Task: estimate the r2SCAN result for LiCm(CN2)2 in #11.
Answer: average Bader charge of Li 0.89 e, mean net Bader charge per curium atom 2.13 e, average Bader charge of C 1.73 e and average Bader charge of N -1.62 e

Task: estimate the r2SCAN result for CeNdS3 (cerium neodymium sulfide) in #62.
Answer: average Bader charge of Ce 1.89 e, average Bader charge of Nd 1.95 e and average Bader charge of S -1.28 e

Task: estimate the r2SCAN result for La3Ni4P4O2 in #139.
Answer: average Bader charge of La 1.85 e, average Bader charge of Ni 0.07 e, average Bader charge of P -0.79 e and average Bader charge of O -1.34 e

Q: What does r2SCAN give for Ag4Te2Se in #12?
A: The average Bader charge of Ag is 0.24 e, the average Bader charge of Te is -0.15 e and the average Bader charge of Se is -0.65 e.

Q: What does r2SCAN+rVV10 give for C4H7Cl3O in #14?
A: The average Bader charge of C is 0.31 e, the average Bader charge of H is 0.08 e, the average Bader charge of O is -1.22 e and the average Bader charge of Cl is -0.19 e.

Q: What does r2SCAN give for LaMgIr intermetallic in #189?
A: The average Bader charge of La is 1.33 e, the average Bader charge of Mg is 1.42 e and the average Bader charge of Ir is -2.76 e.

Task: estimate the r2SCAN result for PtZn2Ga8 in C2/m.
Answer: average Bader charge of Pt -1.21 e, average Bader charge of Zn 0.26 e and average Bader charge of Ga 0.09 e

Q: What does r2SCAN give for CuAuZn6 in P-1?
A: The average Bader charge of Cu is -0.19 e, the average Bader charge of Au is -0.88 e and the average Bader charge of Zn is 0.18 e.